Simulation summary

Crystal; Space group; Case; Method; Remark; Result
amorphous HfO2 sandwiched between TaN(001) electrodes with 4.8 additional O atoms/nm²; -; "N atom (bonded to 6 Ta at 2.17 to 2.30 Å; 3.1 Å from the defect's centre; 2.2 Å into the electrode from the electrode's other outer plane) at an N vacancy (4.4 Å into the electrode from the electrode's outer plane) in a stack"; r²SCAN ΔSCF; "atoms' shifts narrowly missed their lab check; one small model of the interface; the stack has a lower, rebuilt form"; N 1s binding energy shift with respect to the same atom without the defect -0.17 eV
aqueous conversion of [In(CH2N5)2(OH)(H2O)3] (distorted octahedral, singlet, ligand bound by 2 ring N) to [In(CH2N5)(CH3N5)(OH)2(H2O)] (trigonal bipyramidal, singlet, ligand bound by 2 ring N, protonated at ring N); -; "balanced by liquid water; ligand, in any protonation state: 5-aminotetrazolate"; LC-ωPBE-D3(BJ)/SMD//B3LYP-D4 with no outer waters; not checked against measurements; ΔG°(25 °C) -7.2 kJ/mol
Ti2AlC; P63/mmc; Sn migration by the interstitial mechanism; PBEsol on r²SCAN geometries; not checked against measurements; "migration energy in the (001) plane 1.12 eV; upper bound on the migration barrier for three-dimensional diffusion 9.57 eV; dissolution energy of Sn at the rate-limiting saddle point (reference: bulk tin) 1.33 eV"
Al(CH3)3* on (CH3)3CN-precovered Mo(321), 3.0 (CH3)3CN nm⁻²; -; A = 1.67 nm²; rev-vdW-DF2; "this method missed its lab check on clean surfaces; it may split as it lands; an adsorbed state may be short-lived; the layer has a lower arrangement that the search missed; the search may have missed a lower arrangement of the layer; the clean surface's cell may differ in width"; adsorption energy penalty vs. the clean surface (positive = weaker binding) 1.34 eV